First-principles data

At the HSE06 on r2SCAN geometries level, an H atom (of a hydroxyl; nearest O at 0.974 and 2.07 Å; its O has Zn at 2.01 Å (which has 4 O), Zn at 2.09 Å (5 O), In at 2.21 Å (6 O)) at interstitial H (charge +1; as a hydroxyl; nearest metals Zn at 2.3 Å, Zn at 2.5 Å, Zn at 2.5 Å, In at 2.6 Å and Ga at 2.7 Å) in amorphous oxide with a metal composition of In:Ga:Zn = 1:1:4 (remark: such values missed their lab check, which had only other elements; a learned potential made the glass) shows a ²H quadrupole coupling constant C_Q of 0.273 MHz and an EFG asymmetry parameter η of 0.02.
According to optB88-vdW//rev-vdW-DF2, the dissociation of adsorbed CH3O into adsorbed CH3 and O on the Al/Ni-terminated NiAl(110) surface (remark: the same calculation in rev-vdW-DF2 missed its lab check) has an activation barrier relative to the adsorbed reactant of 1.43 eV.
At the PBEsol on r2SCAN+rVV10 geometries level, rutile-type TiO2 ((100) film strained 50% of the way to the lattice of RuO2, space group Pnn2, the ideal rutile cell's axes) (remark: not checked against measurements) shows a mean Ti Born charge Z* parallel to a of 6.44 e, a mean Born effective charge Z*bb of Ti of 6.36 e, a mean Ti Born charge Z* parallel to the c axis of 7.39 e, a mean O Born charge Z* parallel to a of -3.22 e, a mean Born effective charge Z*bb of O of -3.18 e and a mean O Born charge Z* parallel to the c axis of -3.69 e.
At the a mean-field microkinetic model on optB88-vdW//rev-vdW-DF2 (worse than guessing on published processes) level, thermal ALD of Mo on Mo(110) using MoCl5 and CH3CH(CH3)OH (doses: 10 Pa for 2 s then 100 Pa for 10 s, with 5 s purges) (remark: this model missed its lab check; no growth of Mo, with solid MoCl2 favoured; that may be false, as this functional puts deposition too far uphill) shows a net Mo growth per cycle at 100 °C of 0.00 atoms/nm², a net Mo growth per cycle at 200 °C of 0.00 atoms/nm², a net Mo growth per cycle at 300 °C of 0.00 atoms/nm² and a net Mo growth per cycle at 400 °C of 0.00 atoms/nm².